Crystal  Space group  Case  Theory  Remark  Result
GaN  -  complex formed by substitutional As on the N site and substitutional Mg on the Ga site, charge 0, spin 1/2, about C3v symmetry, nucleus: Ga with 4 N at 1.91 to 1.96 Å, 3.7 Å from the atom with the most spin, mean of 6 alike  PBEsol on HSE06 geometries  the isotropic part lacks core polarization  Fermi contact term for ⁶⁹Ga -8.78 MHz; ⁶⁹Ga anisotropic hyperfine parameter b (A∥ = a + 2b) 0.29 MHz
HfSiO4  I41/amd  B on Si's site next to a vacancy of O, charge 0, spin 1/2, about Cs symmetry, nucleus: O with 1 B at 1.39 Å and 2 Hf at 2.25 Å, 4.42 Å from the atom with the most spin  HSE06  -  PAW-sphere p spin population of the atom 0.012 electrons